Computed values

We ran RPBE on rescaled r2SCAN geometries on migration of the C interstitial in AlRu (space group Pm-3m, no. 221) (remark: not checked against measurements) and found that its migration barrier for diffusion in three dimensions (without zero-point energy) is 1.54 eV and its migration barrier for diffusion in three dimensions (with zero-point energy from r2SCAN) is 1.51 eV.

When migration of the H interstitial in Ti (space group P6<sub>3</sub>/mmc, no. 194) is calculated with PBEsol on rescaled r2SCAN geometries (remark: the same calculation in r2SCAN missed its lab check on activation energies), the migration barrier for diffusion in three dimensions (without zero-point energy) is 0.55 eV and the migration barrier for diffusion in three dimensions (with zero-point energy from r2SCAN) is 0.57 eV.

We ran r2SCAN+rVV10 on rescaled r2SCAN geometries on migration of the H interstitial in IrSi (space group Pnma, no. 62) (remark: not checked against measurements) and found that its migration barrier for diffusion in three dimensions (without zero-point energy) is 0.48 eV and its migration barrier for diffusion in three dimensions (with zero-point energy from r2SCAN) is 0.50 eV.

When migration of the P interstitial in W (space group Im-3m, no. 229) is calculated with DFT-r2SCAN (remark: not checked against measurements; the barrier differs much at the rougher settings that chose the path), the migration barrier for diffusion in three dimensions (without zero-point energy) is 0.40 eV and the migration barrier for diffusion in three dimensions (with zero-point energy) is 0.37 eV.

We ran RPBE on rescaled r2SCAN geometries on migration of the B interstitial in Ru (space group P6<sub>3</sub>/mmc, no. 194) (remark: the same calculation in r2SCAN missed its lab check on diffusivities) and found that its migration barrier for diffusion in three dimensions (without zero-point energy) is 1.90 eV and its migration barrier for diffusion in three dimensions (with zero-point energy from r2SCAN) is 1.86 eV.

We ran r2SCAN+rVV10 on rescaled r2SCAN geometries on migration of the O interstitial in Al<sub>2</sub>Pt (space group Fm-3m, no. 225) (remark: not checked against measurements; a lower, broken-up form of the interstitial isn't counted) and found that its migration barrier for diffusion in three dimensions (without zero-point energy) is 0.23 eV and its migration barrier for diffusion in three dimensions (with zero-point energy from r2SCAN) is 0.21 eV.

When migration of the B interstitial in ScAl<sub>3</sub> (space group Pm-3m, no. 221) is calculated with DFT-r2SCAN (remark: not checked against measurements), the migration barrier for diffusion in three dimensions (without zero-point energy) is 1.70 eV and the migration barrier for diffusion in three dimensions (with zero-point energy) is 1.66 eV.

We ran PBEsol on rescaled r2SCAN geometries on H migration by the interstitial mechanism in Pt (space group Fm-3m) (remark: the same calculation in r2SCAN missed its lab check on activation energies; run without spin, though r2SCAN would give the crystal moments) and found that its migration barrier for diffusion in three dimensions (without zero-point energy) is 0.10 eV and its migration barrier for diffusion in three dimensions (with zero-point energy from r2SCAN) is 0.11 eV.

We ran DFT-r2SCAN on N migration by the interstitial mechanism in TaC (space group Fm-3m) (remark: not checked against measurements) and found that its migration barrier for diffusion in three dimensions (without zero-point energy) is 1.09 eV and its migration barrier for diffusion in three dimensions (with zero-point energy) is 1.04 eV.

When migration of the H interstitial in Ni<sub>2</sub>Si (space group Pnma, no. 62) is calculated with r2SCAN+rVV10 on rescaled r2SCAN geometries (remark: not checked against measurements; reaching this path from the most stable site may cost more), the migration barrier for diffusion in three dimensions (without zero-point energy) is 0.50 eV and the migration barrier for diffusion in three dimensions (with zero-point energy from r2SCAN) is 0.55 eV.

We ran r2SCAN+rVV10 on rescaled r2SCAN geometries on migration of the Cl interstitial in Al<sub>2</sub>Cu (space group I4/mcm, no. 140) (remark: not checked against measurements) and found that its migration barrier for diffusion in three dimensions (without zero-point energy) is 2.03 eV and its migration barrier for diffusion in three dimensions (with zero-point energy from r2SCAN) is 2.02 eV.

When N migration by the interstitial mechanism in TiAl (space group P4/mmm) is calculated with PBEsol on rescaled r2SCAN geometries (remark: not checked against measurements; run without spin, though r2SCAN would give the crystal moments; reaching this path from the most stable site may cost more), the migration barrier for diffusion in three dimensions (without zero-point energy) is 2.56 eV and the migration barrier for diffusion in three dimensions (with zero-point energy from r2SCAN) is 2.53 eV.

When migration of the H interstitial in RuO<sub>2</sub> (space group P4<sub>2</sub>/mnm, no. 136) is calculated with PBEsol on rescaled r2SCAN geometries (remark: not checked against measurements; run without spin, though r2SCAN would give the crystal moments), the migration barrier for diffusion in three dimensions (without zero-point energy) is 1.27 eV and the migration barrier for diffusion in three dimensions (with zero-point energy from r2SCAN) is 1.21 eV.

We ran RPBE on rescaled r2SCAN geometries on H migration by the interstitial mechanism in TaN (space group P-6m2) (remark: not checked against measurements) and found that its migration barrier for diffusion in three dimensions (without zero-point energy) is 2.39 eV and its migration barrier for diffusion in three dimensions (with zero-point energy from r2SCAN) is 2.38 eV.

When migration of the H interstitial in VC (space group Fm-3m, no. 225) is calculated with r2SCAN+rVV10 on rescaled r2SCAN geometries (remark: not checked against measurements; run without spin, though r2SCAN would give the crystal moments), the migration barrier for diffusion in three dimensions (without zero-point energy) is 0.39 eV and the migration barrier for diffusion in three dimensions (with zero-point energy from r2SCAN) is 0.27 eV.

We ran DFT-r2SCAN on Br migration by the interstitial mechanism in Rh (space group Fm-3m) (remark: not checked against measurements; the small cell strains the interstitial, raising its energy; the small cell strains the saddle, raising its energy) and found that its migration barrier for diffusion in three dimensions (without zero-point energy) is 1.28 eV and its migration barrier for diffusion in three dimensions (with zero-point energy) is 1.27 eV.